crystal & case & method & remark & result \\
\hline
hydrogenated a-Si containing 10 atomic percent hydrogen (represented by H12Si108) & reaction Si-H + H2O → Si-OH + H2 of one molecule with one Si-H bond, at one 1.5 Å bond picked for a low transition state, with the attacked Si bonded to H at 1.50, Si at 2.30, Si at 2.32 and Si at 2.32 Å, and the leaving H to 1 Si, before the molecule comes & r2SCAN+rVV10 & a learned potential made the glass & Bader charge on Si at the site of attack 0.93 e; Bader charge on the leaving H atom -0.64 e \\
hydrogenated amorphous silicon carbon nitride (SiCN:H) with 21 at.% H (model composition Si46N32C26H28) & reaction Si-N + H2O → Si-OH + H-N of one molecule with one Si-N bond, at one 1.79 Å bond picked as typical, with the attacked Si bonded to 3 N and 1 C, and the leaving N to 3 Si at angles of 116° and 120° to the bond, at the transition state & r2SCAN+rVV10 & the glass is a bond-switching model; the attacked bond doesn't fully break; a higher saddle may lie on the way & Bader charge on Si at the site of attack 2.99 e; Bader charge on the leaving N atom -2.16 e; net atomic charge of the molecule's O from Bader analysis -1.41 e; partial charge (Bader) on the transferred H 0.56 e \\
phosphosilicate glass (PSG) with P:Si = 1:8 (Si32P4O74 model) & reaction Si-O + HCl → Si-Cl + H-O of one molecule with one Si-O bond, in the product structure for one 1.63 Å bond of the attacked SiO4 unit, selected for low transition-state energy, the leaving O bridging 2 Si at an angle of 127° & r2SCAN+rVV10 & the glass is a bond-switching model & Bader charge on Si at the site of attack 3.20 e; Bader charge on the leaving O atom -1.46 e; net atomic charge of the molecule's Cl from Bader analysis -0.75 e; partial charge (Bader) on the transferred H 0.64 e \\
hydrogenated amorphous silicon carbon nitride (SiCN:H) with 39 at.% H (model composition Si36N22C28H54) & reaction Si-C + CH3OH → Si-OCH3 + H-C of one molecule with one Si-C bond, single representative site, Si-C length 1.89 Å, attacked Si coordination 3 N + 1 C, leaving C coordination 2 H + 2 Si, angles at C of 107, 110 and 115 deg to the bond, intact molecule beside it & r2SCAN+rVV10 & the glass is a bond-switching model & Bader charge on Si at the site of attack 3.00 e; Bader charge on the leaving C atom -1.45 e; net atomic charge of the molecule's O from Bader analysis -1.19 e; partial charge (Bader) on the transferred H 0.61 e \\
amorphous Si40O70 (SiOₓ, x = 1.75) & reaction Si-O + NH3 → Si-NH2 + H-O of one molecule with one Si-O bond, before the molecule arrives, at one 1.63 Å bond selected for its low-energy transition state, attacked Si coordinated to 4 O, leaving O to 2 Si at 140° to that bond & r2SCAN+rVV10 & the glass is a bond-switching model & Bader charge on Si at the site of attack 3.27 e; Bader charge on the leaving O atom -1.63 e \\
Si4O5N2 with an amorphous structure & reaction Si-N + HF → Si-F + H-N of one molecule with one Si-N bond, at one 1.73 Å bond picked as typical, with the attacked Si bonded to 2 O and 2 N, and the leaving N to 3 Si at angles of 131° and 131° to the bond, at the transition state & r2SCAN+rVV10 & a learned potential made the glass; the highest of 2 saddles; the attacked bond doesn't fully break; a higher saddle may lie on the way & Bader charge on Si at the site of attack 3.20 e; Bader charge on the leaving N atom -2.07 e; net atomic charge of the molecule's F from Bader analysis -0.83 e; partial charge (Bader) on the transferred H 0.52 e \\
Si-rich a-SiN:H with 13 at.% H (Si52N56H16 model) & reaction Si-Si + H2O → Si-OH + H-Si of one molecule with one Si-Si bond, at one 2.34 Å bond picked as typical, with the attacked Si bonded to 3 N and 1 Si, and the leaving Si to 2 N and 2 Si at angles of 98°, 118° and 121° to the bond, at the transition state & r2SCAN+rVV10 & the glass is a bond-switching model; leaves out any barrier to the bond's final parting & Bader charge on Si at the site of attack 2.82 e; Bader charge on the leaving Si atom 1.56 e; net atomic charge of the molecule's O from Bader analysis -1.34 e; partial charge (Bader) on the transferred H 0.04 e \\
Si2N2O with an amorphous structure & reaction Si-N + NH3 → Si-NH2 + H-N of one molecule with one Si-N bond, in the activated complex formed at one typical 1.75 Å bond, where the attacked Si has 4 N ligands and the departing N binds 3 Si at 90° and 151° to that bond & r2SCAN+rVV10 & a learned potential made the glass; other bonds change too; the highest of 2 saddles; leaves out any barrier to the bond's final parting & Bader charge on Si at the site of attack 3.12 e; Bader charge on the leaving N atom -2.14 e; net atomic charge of the molecule's N from Bader analysis -1.53 e; partial charge (Bader) on the transferred H 0.49 e \\